According to r2SCAN+rVV10, Ag3RbSe5Sm2 (#63) (remark: 4f levels left out) has a distance to the convex hull of 0.0 meV per atom and a ρ_calc of 6.42 g/cm³.

According to r2SCAN+rVV10, Br2MoO2 (#25) has an effective hole mass parallel to a of 0.49 m0, a hole eff. mass (b direction) of 2.2 m0 and a c-axis hole mass m_h,c of 14 m0.

According to r2SCAN, Sc2Co2Ga3 (C2/m) has a number of electrons in occupied 4p states per Ga atom of 2.4 and a mean energy of the filled gallium 4p states measured from the Fermi level of -3.33 eV.

At the r2SCAN level, C2FeLaMn (#119) shows a bulk modulus K of 161 GPa.